DFT results

[r2SCAN+D3(BJ)-ATM] Rb2PdCdHgCl8 in Cm (remark: doubtful: the cell and its end members may not have kept one structure): ΔH_mix relative to Rb2PdHg2Cl8 (C2/m) and Rb2PdCd2Cl8 (C2/m) = 4.831 meV/atom